DFT results

(10-10) Hf3Zr3GaSb2 surface (P-62m), d_slab = 6.5 Å by r2SCAN -> density of electronic states g(E) within roughly 0.2 eV on either side of the Fermi level 1.113 states/eV per atom
Ir8Pd (I4/mmm) by r2SCAN -> average volume per atom 14.4 Å³ per atom
NpPd2Ge2 (I4/mmm) by LDA -> average volume per atom 17.2 Å³ per atom
Zn3Ga2Se6 (R3), neutral Ga vacancy defect (Vac_Ga) (site 1 of 2), 44-site supercell by HSE06 -> theoretical widest band gap in the vicinity of the Fermi level 1.645 eV, theoretical energy gap between occupied and unoccupied states 0.146 eV, total magnetization of the cell 3 μB, maximum site-projected spin moment 0.466 μB
NbMoN2 (Pmma), neutral N vacancy defect (Vac_N) (next to 4 Mo and 2 Nb), 32-atom simulation cell, with respect to the elemental phases by PET-MAD-S 1.6 (machine-learned potential) -> formation energy 2.47 eV
Ag2Zn2TeO6 (C2/m) by mBEEF (remark: doubtful: it includes the strain energy of another functional's geometry) -> enthalpy of formation -1.12 eV per atom
MgCd3Zn2S6 (P31m), (10-10) surface, 6.0 Å film by EV93 -> valence band maximum below the vacuum level 5.91 eV
Cu2NiO3 (Pmmn) by HSE06 (remark: not the ground state; doubtful: it includes the strain energy of another functional's geometry) -> enthalpy of formation -0.90 eV per atom
CsCl-type neptunium monoarsenide, neutral C interstitial (C_i), 32-site supercell by SOGGA -> density of electronic states g(E) within roughly 0.4 eV on either side of the Fermi level 2.336 states/eV per atom, spin polarization P close to the Fermi level 88.18 %, total magnetization of the cell 61.74 μB, maximum site-projected spin moment 3.788 μB
Li2MgCoN2 (R3m) by LDA (remark: not the ground state) -> density of electronic states g(E) within roughly 0.4 eV on either side of the Fermi level 0.494 states/eV per atom, spin polarization P close to the Fermi level -3.94 %, maximum site-projected spin moment 1.315 μB
PdSe2O5 (C2/c), Ag on the Pd site (Ag_Pd), substitution level 1/4 by vdW-DF-C09 -> total magnetization of the cell 1 μB, maximum site-projected spin moment 0.376 μB
(111) Ta2Co6B surface (Fm-3m), d_slab = 12.7 Å by r2SCAN -> density of electronic states g(E) within roughly 0.2 eV on either side of the Fermi level 0.495 states/eV per atom, spin polarization P close to the Fermi level -45.46 %, maximum site-projected spin moment 1.029 μB